Computed values

polar orthorhombic (Pca21) ZrO2 with Ca on 6.25% of the cation sites and Nb on 12.5% of the cation sites, zero stress, one Zr26Nb4Ca2O64 SQS supercell, coherent switching path through the t-phase by r2SCAN+rVV10 -> volume per cation site (at the transition state) 34.05 Å³, calculated band gap (at the transition state) 3.55 eV
wurtzite AlN with Ca on 8.33% of the cation sites and Ti on 8.33% of the cation sites, (0001) film at -3% biaxial strain, one quasi-random Al40Ca4Ti4N48 cell, uniform polarization reversal through the layered hexagonal structure by r2SCAN+rVV10 -> volume per cation site (at the transition state) 19.51 Å³, c/a ratio (at the transition state) 1.535, calculated band gap (at the transition state) 1.61 eV
rock salt Al0.75Sc0.25N with Hf on 2.08% of the cation sites and C on 2.08% of the anion sites, stress-free, one quasi-random Al35Sc12HfCN47 cell by r2SCAN+rVV10 -> volume per cation site 18.37 Å³
polar orthorhombic (Pca2_1) HfO2, Mg on 3.12% of cation sites, compensating O vacancies on 1.56% of O sites, uncompensated O vacancies on 1.56% of O sites, zero stress, one Hf31MgO62 SQS supercell, best unconstrained minimum-energy path found for switching 32 f.u. by r2SCAN+rVV10 -> volume per cation site (at the transition state) 32.73 Å³, calculated band gap (at the transition state) 2.09 eV
Pca2₁ ZrO2:N (3.12% anion-site substitution, 1.56% of O sites vacant for charge compensation), (001) film, +2% biaxial, Zr32O61N2 cell, uniform switching via Pbcm (O across cation planes) by r2SCAN+rVV10 -> volume per cation site (at the transition state) 34.01 Å³, calculated band gap (at the transition state) 2.73 eV
non-polar orthorhombic (Pbcn) HfO2 with Ga on 9.38% of the cation sites and V on 9.38% of the cation sites, stress-free, one quasi-random Hf26Ga3V3O64 cell by r2SCAN+rVV10 -> volume per cation site 35.04 Å³
Lu-doped tetragonal (P42/nmc) HfO2 with Lu on 6.25% of cation sites and compensating vacancies on 1.56% of O sites, epitaxially strained to the (111) plane of the polar phase at 0% biaxial strain, in its own lowest-energy orientation, single Hf30Lu2O63 SQS by r2SCAN+rVV10 -> volume per cation site 33.11 Å³, mean in-plane stress (positive if tensile) -0.6 GPa
polar orthorhombic (Pca21) ZrO2 with La on 6.25% of the cation sites, Sc on 6.25% of the cation sites and compensating vacancies on 3.12% of the O sites, stress-free, one quasi-random Zr28La2Sc2O62 cell, uniform polarization reversal with the polar and spacer layers swapping roles by r2SCAN+rVV10 (remark: a more distorted form of the stress-free polar phase is lower; includes an atom's hop to another site) -> volume per cation site (at the transition state) 34.17 Å³, calculated band gap (at the transition state) 4.19 eV
zinc blende ZnO with Na on 4.17% of the cation sites and In on 4.17% of the cation sites, stress-free, one quasi-random Zn44Na2In2O48 cell by r2SCAN+rVV10 -> volume per cation site 23.92 Å³
magnesium-doped zinc blende BeO, 8.33 at.% on the cation sublattice, unstressed, disorder represented by a single Be44Mg4O48 quasirandom cell by r2SCAN+rVV10 -> volume per cation site 14.34 Å³
zinc blende AlN with Be on 25% of the cation sites and Sn on 25% of the cation sites, stress-free, one quasi-random Al24Be12Sn12N48 cell by r2SCAN+rVV10 -> volume per cation site 21.53 Å³
cubic rocksalt (B1) ZnS with 41.7% magnesium substitution on the cation sublattice, unstressed, disorder represented by a single Zn28Mg20S48 quasirandom cell by r2SCAN+rVV10 -> volume per cation site 33.31 Å³
polar orthorhombic (Pca21) HfO2 with Al on 12.5% of the cation sites and compensating vacancies on 3.12% of the O sites, clamped to the polar phase's (111) plane at 0% biaxial strain, in its own lowest orientation, one quasi-random Hf28Al4O62 cell by r2SCAN+rVV10 -> volume per cation site 32.69 Å³, mean in-plane stress (positive if tensile) -0.9 GPa
HfO2 (polar orthorhombic Pca2₁) doped with Sr on 3.12% of the cation sublattice and charge-balanced by vacancies on 1.56% of O sites, epitaxially strained to the (001) plane of the polar phase at +2% biaxial strain, in its own lowest-energy orientation, single Hf31SrO63 SQS by r2SCAN+rVV10 -> volume per cation site 34.03 Å³, mean in-plane stress (positive if tensile) 5.6 GPa
polar orthorhombic (Pca21) Hf0.5Zr0.5O2 with La on 6.25% of the cation sites and P on 6.25% of the cation sites, stress-free, one quasi-random Hf14Zr14La2P2O64 cell, lowest unconstrained path found for polarization reversal in 32 formula units by r2SCAN+rVV10 (remark: the polar phase is strongly distorted; a more distorted form of the stress-free polar phase is lower) -> volume per cation site (at the transition state) 34.37 Å³, calculated band gap (at the transition state) 4.16 eV
Hf0.5Zr0.5O2 (polar orthorhombic Pca2₁) doped with K on 6.25% of the cation sublattice and charge-balanced by vacancies on 4.69% of O sites, unstressed, disorder represented by a single Hf15Zr15K2O61 quasirandom cell by r2SCAN+rVV10 (remark: a more distorted form of the stress-free polar phase is lower) -> volume per cation site 33.89 Å³, mean polar displacement of the anions from their fluorite sites 0.301 Å
planar-constrained hexagonal h-AlN with 8.33% of the cations replaced by Mg and 8.33% by Zr, +1% biaxial strain relative to the wurtzite phase's (0001) plane, one Al40Mg4Zr4N48 SQS cell by r2SCAN+rVV10 -> volume per cation site 19.74 Å³, c/a ratio 1.384, mean in-plane stress (positive if tensile) -22.1 GPa
polar orthorhombic (Pca21) HfO2 with La on 3.12% of the cation sites and P on 3.12% of the cation sites, unstressed, disorder represented by a single Hf30LaPO64 quasirandom cell by r2SCAN+rVV10 -> volume per cation site 33.59 Å³, mean polar displacement of the anions from their fluorite sites 0.257 Å
polar orthorhombic (Pca21) HfO2 with Sr on 6.25% of the cation sites and compensating vacancies on 3.12% of the O sites, (111) film at +2% biaxial strain, one quasi-random Hf30Sr2O62 cell, lowest unconstrained path found for polarization reversal in 32 formula units by r2SCAN+rVV10 (remark: the polar phase is strongly distorted; the saddle is unconfirmed) -> volume per cation site (at the transition state) 34.28 Å³, calculated band gap (at the transition state) 4.49 eV
sphalerite-structure Al0.75Sc0.25N:(Zn,Ti) with 8.33 at.% Zn and 8.33 at.% Ti relative to all cations, unstressed, disorder represented by a single Al28Sc12Ti4Zn4N48 quasirandom cell by r2SCAN+rVV10 -> volume per cation site 23.16 Å³
ZrO2 (polar orthorhombic Pca2₁) doped with Mg on 6.25% of the cation sublattice and charge-balanced by vacancies on 3.12% of O sites, (001)-oriented film at +2% biaxial strain, single Zr30Mg2O62 special quasirandom structure, lowest unconstrained polarization-switching path found for 32 formula units by r2SCAN+rVV10 -> volume per cation site (at the transition state) 34.76 Å³, calculated band gap (at the transition state) 4.38 eV
polar orthorhombic (Pca21) HfO2 with Ti on 12.5% of the cation sites, clamped to the polar phase's (111) plane at +2% biaxial strain, in its own lowest orientation, one quasi-random Hf28Ti4O64 cell by r2SCAN+rVV10 -> volume per cation site 33.42 Å³, mean in-plane stress (positive if tensile) 4.7 GPa
NaCl-type GaN with 2.08% Li and 4.17% Hf substitution on the cation sublattice, unstressed, disorder represented by a single Ga45Hf2LiN48 quasirandom cell by r2SCAN+rVV10 -> volume per cation site 18.94 Å³
polar orthorhombic (Pca21) ZrO2 with Ba on 3.12% of the cation sites and Ta on 6.25% of the cation sites, zero external stress, one special quasi-random Zr29Ta2BaO64 cell, domain-wall-free switching with interchange of the spacer and polar layers by r2SCAN+rVV10 -> volume per cation site (at the transition state) 34.49 Å³, calculated band gap (at the transition state) 4.29 eV
Pca2₁ Hf0.5Zr0.5O2:N (3.12% anion-site substitution, 1.56% of O sites vacant for charge compensation), biaxially strained (0%) (001) film, single Hf16Zr16O61N2 SQS, coherent polarization reversal through the tetragonal structure by r2SCAN+rVV10 (remark: the tetragonal structure is distorted) -> volume per cation site (at the transition state) 33.66 Å³, calculated band gap (at the transition state) 3.88 eV
rock salt Al0.75Sc0.25N with Hf on 4.17% of the cation sites and C on 4.17% of the anion sites, stress-free, one quasi-random Al34Sc12Hf2C2N46 cell by r2SCAN+rVV10 -> volume per cation site 18.62 Å³
polar orthorhombic (Pca21) ZrO2 with Si on 3.12% of the cation sites and Ce on 3.12% of the cation sites, zero external stress, one special quasi-random Zr30SiCeO64 cell, domain-wall-free switching with interchange of the spacer and polar layers by r2SCAN+rVV10 -> volume per cation site (at the transition state) 34.18 Å³, calculated band gap (at the transition state) 2.46 eV
Pca2₁ HfO2 with 6.25% Ti on the cation sites, (001) epitaxial film, biaxial strain of 0%, alloy modelled by one Hf30Ti2O64 SQS, spatially uniform switching by oxygen transit through the metal planes, via Pbcm by r2SCAN+rVV10 -> volume per cation site (at the transition state) 32.09 Å³, calculated band gap (at the transition state) 3.52 eV
tetragonal ZrO2 (P42/nmc) doped with carbon on 3.12% of the anion sites, charge-balanced by oxygen vacancies on 3.12% of the O sites, Zr32C2O60 supercell, cell shape and volume relaxed to zero stress by r2SCAN+rVV10 -> volume per cation site 33.52 Å³
polar orthorhombic (Pca21) ZrO2 with La on 6.25% of the cation sites and H on 3.12% of the anion sites, stress-free, one quasi-random Zr30La2O62H2 cell, uniform polarization reversal through the tetragonal structure by r2SCAN+rVV10 -> volume per cation site (at the transition state) 34.64 Å³, calculated band gap (at the transition state) 4.43 eV
wurtzite-phase ZnS, stress-free, uniform polarization reversal through the layered hexagonal structure by r2SCAN+rVV10 -> volume per cation site (at the transition state) 38.91 Å³, c/a ratio (at the transition state) 1.464, calculated band gap (at the transition state) 1.83 eV
monoclinic P21/c HfO2 with 6.25% cation-site Ba doping and 3.12% of O sites vacant for charge compensation, epitaxially strained to the (001) plane of the polar phase at -2% biaxial strain, in its own lowest-energy orientation, single Hf30Ba2O62 SQS by r2SCAN+rVV10 (remark: the monoclinic phase is strongly distorted) -> volume per cation site 34.37 Å³, mean in-plane stress (positive if tensile) -6.8 GPa